Calculated properties

When the reaction Co(iPr-amd)2(g) + 9/5 SiH(CH3)3(g) → Co(s) + 9/5 Si(CH3)3(N(C(CH3)(NCH(CH3)2))(CH(CH3)2))(g) + 2/5 HCN(g) + 6/5 CH4(g) (iPr-amd: N,N'-diisopropylacetamidinate) is calculated with r2SCAN+rVV10//rev-vdW-DF2 (remark: this method missed its lab check, putting depositions too far uphill), the electronic reaction energy is -1.65 eV, the reaction free energy with each gas at 1 bar (200 °C) is -1.91 eV, the reaction free energy with each gas at 1 bar (300 °C) is -1.98 eV and the reaction free energy with each gas at 1 bar (400 °C) is -2.05 eV. We ran RPBE//rev-vdW-DF2 on the reaction ScCp2Cl(g) + 19/4 [AlH(CH3)2]2(g) → Al3Sc(s) + 2 AlCp(g) + 7/2 Al(CH3)3(g) + AlCl(g) + 1/2 H2(g) + 17/2 CH4(g) (remark: this method missed its lab check, putting depositions too far uphill) and found that its electronic reaction energy is 0.46 eV, its reaction free energy with each gas at 1 bar (200 °C) is -5.02 eV, its reaction free energy with each gas at 1 bar (300 °C) is -6.20 eV and its reaction free energy with each gas at 1 bar (400 °C) is -7.34 eV. We ran rev-vdW-DF2 on the reaction Ru(acac)2(CO)2(g) + 4 Al(CH3)2Cl(g) + 2 H2(g) → RuAl2(s) + 2 Al(CH3)Cl2(g) + CH3CCC(CH3)O(g) + CH3CHO(g) + CH3CCH(g) + 2 CO(g) + 6 CH3(g) + 2 H2O(g) (acac: acetylacetonate) (remark: this method missed its lab check, putting depositions too far uphill) and found that its electronic reaction energy is 15.00 eV, its reaction free energy with each gas at 1 bar (200 °C) is 8.48 eV, its reaction free energy with each gas at 1 bar (300 °C) is 7.25 eV and its reaction free energy with each gas at 1 bar (400 °C) is 6.04 eV. We ran rev-vdW-DF2 on the reaction HfBr4(g) + 1/2 Si2Cl6(g) + 7/2 H2(g) → HfSi(s) + 4 HBr(g) + 3 HCl(g) (remark: this method missed its lab check, putting depositions too far uphill) and found that its electronic reaction energy is 6.07 eV, its reaction free energy with each gas at 1 bar (200 °C) is 4.63 eV, its reaction free energy with each gas at 1 bar (300 °C) is 4.34 eV and its reaction free energy with each gas at 1 bar (400 °C) is 4.06 eV. When the reaction Ti(CH3)Cl3(g) + Si2H6(g) → TiSi2(s) + H2(g) + CH4(g) + 3 HCl(g) is calculated with optB88-vdW//rev-vdW-DF2 (remark: this method missed its lab check, putting depositions too far uphill), the electronic reaction energy is 1.35 eV, the reaction free energy with each gas at 1 bar (200 °C) is -0.08 eV, the reaction free energy with each gas at 1 bar (300 °C) is -0.38 eV and the reaction free energy with each gas at 1 bar (400 °C) is -0.68 eV. We ran optB88-vdW//rev-vdW-DF2 on the reaction TiCl4(g) + 11/6 (CH3)2NNH2(g) → TiN(s) + 11/6 CH3NCH2(g) + 1/6 N2(g) + 4 HCl(g) + 1/2 NH3(g) (remark: this method missed its lab check, putting depositions too far uphill) and found that its electronic reaction energy is 1.63 eV, its reaction free energy with each gas at 1 bar (200 °C) is -1.38 eV, its reaction free energy with each gas at 1 bar (300 °C) is -1.89 eV and its reaction free energy with each gas at 1 bar (400 °C) is -2.40 eV. When the reaction Cu(hfac)(vtms)(g) + 1/2 chd(g) → Cu(s) + Hhfac(g) + vtms(g) + 1/2 C6H6(g) (Hhfac: hexafluoroacetylacetone (enol), chd: 1,3-cyclohexadiene, hfac: hexafluoroacetylacetonate, vtms: vinyltrimethylsilane, SiC5H12) is calculated with optB88-vdW//rev-vdW-DF2 (remark: this method missed its lab check, putting depositions too far uphill), the electronic reaction energy is -0.04 eV, the reaction free energy with each gas at 1 bar (200 °C) is -0.92 eV, the reaction free energy with each gas at 1 bar (300 °C) is -1.09 eV and the reaction free energy with each gas at 1 bar (400 °C) is -1.26 eV. When the reaction Ir(C2H4)2(acac)(g) + 43/2 O3(g) → Ir(s) + 7 CO2(g) + 2 CO(g) + 43/2 O2(g) + 15/2 H2O(g) (acac: acetylacetonate) is calculated with optB88-vdW//rev-vdW-DF2 (remark: this method missed its lab check, putting depositions too far uphill), the electronic reaction energy is -72.48 eV, the reaction free energy with each gas at 1 bar (200 °C) is -83.09 eV, the reaction free energy with each gas at 1 bar (300 °C) is -85.34 eV and the reaction free energy with each gas at 1 bar (400 °C) is -87.54 eV.